The (100) facet of rutile vanadium(IV) oxide in P42/mnm (film 4.5 angstroms in thickness) was studied in PET-OMat-S (machine-learned potential), where its surface energy equals 1.00 J/m2.
The (010) facet of PdNi3Si4 in P21/m (film 3.4 angstroms in thickness) was studied in DFT (PBE), where its mean distance to the nearest neighbour equals 2.217 Å, its distance between the film's outermost nuclei equals 1.976 Å and its shortest distance between two atoms equals 2.192 Å.
Within DFT (PBEsol), the (11-20) facet of Cd5SeTe4 in R3m (film 9.2 angstroms in thickness) (remark: doubtful: it includes the strain energy of another functional's geometry) is found to have a surface energy of 0.25 J/m2.
Within DFT (PBE), InAu3O2 in Pmma is found to have an energy of formation of -0.10 eV/atom.
Within DFT (PBE), the (100) facet of monoclinic GaAlO3 (film 6.0 angstroms in thickness) is found to have a surface energy of 0.38 J/m2.
Ti4V4Mn4Fe3Co in I4mm was studied in SevenNet-0 (machine-learned potential), where its volume equals 12.3 Å³/atom.
Within DFT (PBEsol), CdHgGa2Al2Te8 in C2 is found to have a hole mass (harmonic mean over directions) of 0.227 m_e and an energy of mixing from HgGaAlTe4 and CdGaAlTe4 in the I-4 structure of -0.030 meV/atom.
W5Ge3 in P63/mcm was studied in DFT (PBE), where its density of states within about 0.4 eV of the Fermi level equals 0.684 states/eV per atom.
BaSrNF in R3m was studied in DFT (PBE), where its mean electron mass equals 0.33 m_e.
The point defect N_i (q = 0) in InGa3Al2N6 in P3m1 (36-site supercell, all Δμ = 0 relative to the elemental phases) was studied in PBE+D3(BJ) (remark: doubtful: it includes the strain energy of another functional's geometry), where its defect formation energy equals 3.74 eV.
The (100) surface of Hf2Zr2AuCu in C2/m (11.2 Å film) was studied in DFT (PBEsol), where its mean distance to the nearest neighbour equals 2.803 Å, its distance between the film's outermost nuclei equals 9.308 Å and its shortest distance between two atoms equals 2.735 Å.
IrCo2Ni2Al5 in R3m was studied in revTPSS, where its density of states within about 0.4 eV of the Fermi level equals 0.405 states/eV per atom, its spin polarisation near the Fermi level equals -7.97 % and its largest spin moment on one atom equals 0.885 μB.
Within DFT (PBE), the (111) facet of face-centered cubic elemental cadmium (film 22.7 angstroms in thickness) (remark: doubtful: the k-mesh, or the interpolation on it, may be too coarse) is found to have a density of states within about 0.2 eV of the Fermi level of 0.304 states/eV per atom.
Within HSEsol, an isolated sheet of Sn2PtS3Se3 in Cm (1-layer) (remark: doubtful) is found to have an ionization energy of 6.29 eV.
The point defect B_Ge in Ge3C5 in P-43m (1 in every 24 substituted) was studied in DFT (PBE), where its calculated widest gap near the Fermi level equals 1.167 eV and its calculated gap between filled and empty levels equals 0.000 eV.
The (11-20) facet of In5P2AsSb2 in R3m (film 4.4 angstroms in thickness) was studied in r2SCAN meta-GGA, where its ionization energy equals 5.30 eV.